How well do first-principles methods describe Na4CoO4 (P-1)?

Density: calculated: r2SCAN+U 2.94 g/cm³; r²SCAN 2.94 g/cm³; GGA-PBE 2.81 g/cm³ | expt.: 2.87 g/cm³ (triclinic, directly measured, not X-ray density)